Computed values

| Crystal | Space group | Method | Ag 4d orbital occupancy per atom | DOS-weighted average of E − EF over occupied Ag 4d states [eV] | Ga 4s orbital occupancy per atom | DOS-weighted average of E − EF over occupied Ga 4s states [eV] | Ga 4p orbital occupancy per atom | DOS-weighted average of E − EF over occupied Ga 4p states [eV] |
|---|---|---|---|---|---|---|---|---|
| Sr2AgGa3Al4 | P-4m2 | r2SCAN meta-GGA | 9.7 | -5.49 | 1.1 | -6.79 | 2.6 | -2.90 |